formula, symmetry, method, ΔH_f [eV/atom]
Mo3Tc2Si3, P63/mcm, r²SCAN, -0.35
GeAs, Fm-3m, r²SCAN, 0.15